Simulation summary

We ran r2SCAN-D4//ωB97X-D3(BJ) on gaseous Mo(CO)6 (name: hexacarbonylmolybdenum) and found that its IE_v is 8.80 eV and its first adiabatic ionization energy is 8.61 eV. We ran DFT-r2SCAN on a Ga dangling bond (backed by two Sb and one O) with added H near the interface of Al2O3 on Ga-terminated GaSb(001) (0.0 Å into the GaSb from interface 1, the upper cation-terminated (001) face of GaSb against Al2O3) (remark: one site in one model; a lower structure may be missing; not checked against measurements) and found that its binding energy (positive if bound) relative to interstitial H 7.5 Å into the GaSb (Fermi level at the VBM of GaSb) is 1.72 eV, its binding energy (positive if bound) relative to interstitial H 7.5 Å into the GaSb (Fermi level at mid-gap of GaSb) is 1.88 eV and its binding energy (positive if bound) relative to interstitial H 7.5 Å into the GaSb (Fermi level at the CBM of GaSb) is 1.72 eV. When the reaction N-H* + Mo(NMe2)4 → N-Mo(NMe2)3* + HNMe2 (Mo(NMe2)4 = tetrakis(dimethylamido)molybdenum) at a full inhibitor layer of acetylacetone (enol) (bound by Hacac + NH2* → C5H7O2* + NH3; 3.4 per nm²), less one molecule per cell, on amorphous Si3N4 surface with 4.3 NH2 nm⁻² and 4.3 NH nm⁻² (1.16 nm² surface unit cell, gas-phase pressure of 10 Pa) is calculated with transition-state theory on optB88-vdW//r2SCAN+rVV10 (remark: not checked against measurements; its edge-sharing tetrahedra may be unusually reactive; one patch of a glass that a learned potential made; the slab has a lower form; with estimated vibrations), the E_a(from adsorbed state, 250 °C) in the Arrhenius rate law is 3.70 eV, the log10 of the rate constant from the adsorbed state in s⁻¹ at 250 °C is -22.5 and the log10 of the reactive sticking probability at 250 °C is -30.5. We ran LAK ΔSCF on r2SCAN geometries on a Ga atom (with a share of the trapped electrons; neighbours O at 1.88, 1.89, 1.96 and 2.02 Å; nearest metal In at 2.63 Å; 1.99 Å from the defect) at an O vacancy (charge 0; the missing O was bonded to 1 In and 2 Ga; nearest metals In at 1.4 Å, Ga at 2.0 Å, Ga at 2.5 Å, Zn at 3.5 Å and Ga at 3.5 Å) in amorphous indium gallium zinc oxide with an atomic ratio of In:Ga:Zn = 2:3:1 (remark: not checked against measurements; a learned potential made the glass) and found that its Ga 2p core-level binding energy shift relative to the Ga average in the defect-free film is -0.79 eV.